Computed values

Task: estimate the DFT-r2SCAN result for the 48 Ga atoms in amorphous gallium zinc oxide with an atomic Ga:Zn ratio of 2:1 (defect-free, quenched sample 7) (remark: such values missed their lab check; a learned potential made the glass).
Answer: average absolute nuclear quadrupole coupling constant C_Q of ⁷¹Ga across all sites 16.6 MHz, ⟨abs(C_Q)⟩ of ⁷¹Ga over the 42 sites with 4 Ga–O bonds each 16.3 MHz and ⟨abs(C_Q)⟩ of ⁷¹Ga over the 6 sites with 5 Ga–O bonds each 18.7 MHz